Calculated properties

L11 PtCu (space group #166) by LDA → average DOS within approximately ±0.2 eV of the Fermi level 0.436 states/eV per atom, ⟨v_F⟩ 7.250 10⁵ m/s
B19 TiNi (space group Pmma) by PBEsol → average DOS within approximately ±0.2 eV of the Fermi level 1.073 states/eV per atom, ⟨v_F⟩ 2.791 10⁵ m/s
Sc5Ni3 (space group P4/mmm) by PBEsol → average DOS within approximately ±0.2 eV of the Fermi level 1.044 states/eV per atom
orthorhombic Ir2NiCoAl4 (space group #65) by r2SCAN → average DOS within approximately ±0.2 eV of the Fermi level 0.391 states/eV per atom
TiTaMoIr (space group F-43m) by rMS-RPBEl → average DOS within approximately ±0.2 eV of the Fermi level 0.267 states/eV per atom, ⟨v_F⟩ 4.672 10⁵ m/s
tetragonal Sn3Si7 (space group #119), (001) plane strained biaxially by -1.5%, remaining dimensions unchanged by r2SCAN → average DOS within approximately ±0.2 eV of the Fermi level 0.118 states/eV per atom, strain energy per atom 6.102 meV per atom, average of the two in-plane principal stresses (tension taken as positive) -2.794 GPa
Ti2SSe3 (space group Pm), +3% uniaxial strain along [100] by r2SCAN+D3(BJ) → average DOS within approximately ±0.2 eV of the Fermi level 0.188 states/eV per atom, strain energy per atom 2.127 meV per atom, axial stress under uniaxial loading (tensile positive) 0.995 GPa
hexagonal CaMgGe (space group #194) by r2SCAN → average DOS within approximately ±0.2 eV of the Fermi level 0.094 states/eV per atom, VRH shear modulus G 35.17 GPa, polycrystalline Young's modulus (Hill) 83.30 GPa, C11 117.6 GPa, C12 36.93 GPa, C13 25.96 GPa
tetragonal Al2Si (space group #129) by LDA+SOC → average DOS within approximately ±0.2 eV of the Fermi level 0.416 states/eV per atom
cubic CdY3C (space group #221), same cell size and shape as MgY3C by HISS → average DOS within approximately ±0.2 eV of the Fermi level 0.923 states/eV per atom
cubic IrPd7 (space group #225) by PBEsol (remark: doubtful) → average DOS within approximately ±0.2 eV of the Fermi level 1.706 states/eV per atom
Ga3AlN3Sb (space group Cm), on the lattice of In3AlN3Sb by LDA → average DOS within approximately ±0.2 eV of the Fermi level 0.096 states/eV per atom